Simulation summary

crystal; functional; remark; forward barrier from the local minimum just before the transition state [eV]; reverse barrier from the local minimum just after the transition state [eV]
the reaction MoI3* → MoI2* + I* on Mo(111); non-spin-polarized r2SCAN+rVV10//rev-vdW-DF2; "the same calculation in rev-vdW-DF2 missed its lab check; these minima needn't be the lowest"; 0.385; 0.033